Calculated properties

[PBEsol + harmonic transition-state theory on rescaled RPBE geometries and vibrations] cubic Co [No. 225], N_i diffusion, FM (remark: the same calculation in RPBE missed its lab check on diffusivities): log₁₀ D (D in m²/s) at 100 °C = -29.1, log₁₀ D (D in m²/s) at 400 °C = -18.9, log₁₀ D (D in m²/s) at 800 °C = -14.2, effective activation energy of diffusivity, −k_B d(ln D)/d(1/T), at 400 °C = 1.69 eV, log10 D_0 (D_0 in m²/s, T = 400 °C) = -6.2
[RPBE + harmonic transition-state theory on rescaled r²SCAN geometries and vibrations] Ru [P63/mmc], P migration by the interstitial mechanism, in the fastest direction, along [001] (remark: not checked against measurements; the small cell strains the interstitial, raising its energy; the small cell strains the saddle, raising its energy; most of the impurity would be trapped at vacancies, so a measured diffusivity would be lower): log₁₀ D (D in m²/s) at 100 °C = -18.2, log₁₀ D (D in m²/s) at 400 °C = -12.9, log₁₀ D (D in m²/s) at 800 °C = -10.5, effective activation energy of diffusivity, −k_B d(ln D)/d(1/T), at 400 °C = 0.88 eV, log10 D_0 (D_0 in m²/s, T = 400 °C) = -6.4
[RPBE + harmonic transition-state theory on rescaled r²SCAN geometries and vibrations] cubic Al3Sc [No. 221], O_i diffusion (remark: not checked against measurements): log₁₀ D (D in m²/s) at 100 °C = -12.9, log₁₀ D (D in m²/s) at 400 °C = -10.0, log₁₀ D (D in m²/s) at 800 °C = -8.6, effective activation energy of diffusivity, −k_B d(ln D)/d(1/T), at 400 °C = 0.48 eV, log10 D_0 (D_0 in m²/s, T = 400 °C) = -6.4
[r²SCAN+rVV10 + harmonic transition-state theory on rescaled r²SCAN geometries and vibrations] NiSi [Pnma], B migration by the interstitial mechanism, in the fastest direction, along [100] (remark: not checked against measurements; a lower path may have been missed; most of the impurity would be trapped at vacancies, so a measured diffusivity would be lower): log₁₀ D (D in m²/s) at 100 °C = -19.4, log₁₀ D (D in m²/s) at 400 °C = -13.5, log₁₀ D (D in m²/s) at 800 °C = -10.7, effective activation energy of diffusivity, −k_B d(ln D)/d(1/T), at 400 °C = 0.99 eV, log10 D_0 (D_0 in m²/s, T = 400 °C) = -6.1